At the RPBE//rev-vdW-DF2 level, CH3N(CH3)CH2CH2NCH2(ads) on Ni2Al3(10-11) with Al termination (remark: the same calculation in rev-vdW-DF2 missed its lab check) shows an adsorption energy (negative if bound) of -1.72 eV and a formation energy (against CH4(g), NH3(g) and H2(g)) of 5.49 eV.
According to LAK on r2SCAN geometries, a Ga atom (bonded to 5 O at 1.85 to 2.05 Å) in amorphous GaZnO_x (Ga/Zn = 1/1) (quenched structure 8, no defects) (remark: such values missed their lab check; a learned potential made the glass) has a quadrupole coupling C_Q of ⁷¹Ga of 9.7 MHz.
At the r2SCAN+rVV10 on rev-vdW-DF2 geometries level, an ordered monolayer of the carboxylic acid C12H25NO2 (R-COOH → RCOO* + H*, R = 11-aminoundecyl, H* on a surface anion) on bare monoclinic HfO2(001) (remark: this kind of calculation missed its lab check; at one density or more, includes a rearrangement of the surface) shows a packing density with the lowest energy per molecule (out of 2.53 and 3.79) of 2.53 molecules/nm².
According to DD-PBE0 on HSE06 geometries, Mg on Al's site next to interstitial H in theta-Al2O3 (C2/m) (charge +1, spin 1/2, on the Al site with 6 O at a mean 1.93 Å, about C1 symmetry, nucleus: Al with 4 O at 1.73 to 1.83 Å, 1.83 Å from the atom with the most spin) (remark: HSE06, which gave the structure, may spread the hole too far) has a quadrupole coupling eQVzz/h of ²⁷Al of 10.5 MHz and a net spin on the atom (in its Voronoi cell) of -0.003 electrons.
At the rev-vdW-DF2 level, a bilayer of GaSe-type Ga2SeTe (Te-Ga-Ga-Se from the bottom) on ZrSe2 in AbC BccB stacking (sites lettered from the bottom, anions in capitals, strained to a common lattice) (remark: not checked against measurements; rough, as the gap is nearly or fully closed) shows an electrostatic potential step (vacuum above minus below) of -8.8 mV, an interlayer shear mode of rigid layers of 11.4 cm-1 and an interlayer breathing mode of rigid layers of 27.7 cm-1.
At the HSE06 on r2SCAN geometries level, Na on Cd's site at the Cd core of the Frank partial of interstitial type in CdTe (F-43m) (b = 1/3⟨111⟩, line direction ⟨110⟩, stacking fault on (111), lowest-energy core structure found, one defect per 18.5 Å of dislocation line) (remark: the same calculation in r2SCAN missed its lab check in Si; the core shifts or is rebuilt, so it depends on the defects' spacing; includes the potential of a charged line, which depends on the cell) shows a binding energy to the dislocation (positive if they attract, Fermi level 0.93 eV above the valence band) of 1.39 eV and a binding energy to the dislocation (positive if they attract, Fermi level 1.49 eV above the valence band) of 0.81 eV.
At the LAK on r2SCAN geometries level, an O atom (bonded to 3 In and 1 Zn; 3.70 Å from the defect) at interstitial H (charge +1; as a hydroxyl; nearest metals Zn at 2.5 Å, In at 2.6 Å, In at 2.6 Å, Zn at 2.7 Å and In at 2.8 Å) in amorphous In-Zn oxide (In:Zn = 2:1) (remark: such values missed their lab check; a learned potential made the glass; the sign means little, as η is near 1) shows a quadrupole coupling C_Q of ¹⁷O of -1.54 MHz.
According to LAK on r2SCAN geometries, a Ga atom (bonded to 5 O at 1.87 to 2.00 Å) in amorphous Ga-Zn oxide (Ga:Zn = 5:1) (defect-free, quenched sample 4) (remark: such values missed their lab check; a learned potential made the glass; the sign means little, as η is near 1) has a quadrupole coupling C_Q of ⁷¹Ga of 7.5 MHz.
According to PBEsol, S interstitial migration in zincblende InP (path: the lowest for long-range travel, charge 0) (remark: the same calculation in r2SCAN missed its lab check) has a lowest principal value of the saddle's elastic dipole less the ground state's orientation average (positive if it expands the crystal) of -3.0 eV, a middle principal value of the saddle's elastic dipole less the ground state's orientation average (positive if it expands the crystal) of 3.0 eV and a highest principal value of the saddle's elastic dipole less the ground state's orientation average (positive if it expands the crystal) of 3.5 eV.
According to rev-vdW-DF2, the reaction SiH2I2* → SiH2I* + I* on Ni-terminated δ-Ni2Si(100) (b < a < c) with 22.9 Ni per nm² preadsorbed (1.05 nm² of surface per periodic cell) (remark: the saddle is mainly another motion than the bond's breaking; further bonds break past the saddle) has a Si-I distance in the transition state (breaking bond) of 2.57 Å, a magnitude of the transition state's imaginary frequency (rigid slab) of 81 cm-1, a net Bader charge on the adsorbate in the transition state of 0.12 e and a zero-point correction to the forward barrier of -0.05 eV.
At the r²SCAN level, a pair made of C on the As site and C on the As site (CAs–CAs) in cubic BAs (F-43m) (charge 0, Cs symmetry, local vibrational mode: the 9th highest of 12 found about its light atoms, in a phonon gap) (remark: its lab check passed, but had no case like this; the structure may be metastable in r2SCAN; a nearby empty level may soften the modes too much; further local modes may be missing) shows a harmonic wavenumber of 408 cm-1 and a harmonic wavenumber (¹³C in place of ¹²C at both of the defect's C) of 401 cm-1.
At the r²SCAN level, oxygen vacancy with incorporated hydrogen near the interface between amorphous Al2O3 and the amorphous SiO2 beneath it (at a depth of 2.6 Å in amorphous Al2O3 from interface 1) (remark: one site in one model; includes a wider rearrangement of the stack; a lower structure may be missing; the passivant doesn't stay bonded at the defect; its depth differs with its charge; not checked against measurements) shows a binding energy (positive if bound) relative to a free H atom (Fermi level at the VBM of amorphous Al2O3) of 3.83 eV.
According to r2SCAN+rVV10//rev-vdW-DF2, the formation of CH3N(CH2)NH2* and H* from (CH3)2NNH2* on the Ru(0001) slab with Cp preadsorbed at a surface density of 1.9 nm⁻² (1.59 nm² of surface per periodic cell) (remark: the same calculation in rev-vdW-DF2 missed its lab check on clean surfaces' barriers; the clean surface's cell may differ in width) has an energy of the transition state less that on the clean surface, both relative to the gas of 0.70 eV.
At the RPBE//rev-vdW-DF2 level, MoOBr2* dissociation into MoOBr* and Br* on Si-terminated Mo3Si(110) with 11.8 preadsorbed O atoms per nm² (1.35 nm² of surface per periodic cell) (remark: the surface itself rearranges; the layer rearranges into a higher form than its reference, and a lower one may exist; the layer has a lower arrangement that the search missed; the saddle has no imaginary mode on a rigid slab) shows an activation barrier from the adsorbed reactant of 0.08 eV.
According to RPBE on r2SCAN geometries, Ga substituting for Ta in amorphous Ta50Si20N30 (site-averaged) (remark: not checked against measurements; a learned potential made the glass; some hops end in hardly any well; only 2 sites gave a value; sites were chosen for an easy hop of the host's atom) has a barrier to hop into a neighbouring Ta vacancy of 0.72 eV and an activation energy of the vacancy hop relative to Ta's own (barrier difference less binding) of -1.29 eV.
At the r²SCAN level, the recoil ejection of MoH from the surface of initially clean Mo(110) with 4.8 H atoms added per nm² (kick along the outward normal to the entire MoH group with the ligands it shares with neighbours, 10 Mo–Mo, 1 Mo–H and 2 H–Mo surface bonds, Mo 1.10 Å beneath the top atom, cell area 0.84 nm², 0 K) shows a mean length of its Mo-Mo bonds to the surface (before the kick) of 2.88 Å, a length of its Mo-H bond to the surface (before the kick) of 2.02 Å, a mean length of its H-Mo bonds to the surface (before the kick) of 1.99 Å, a Mo-H bond length within the group (before the kick) of 2.01 Å, a total Bader charge of the group (before the kick) of -0.24 e and a Bader charge of the kicked Mo (before the kick) of 0.21 e.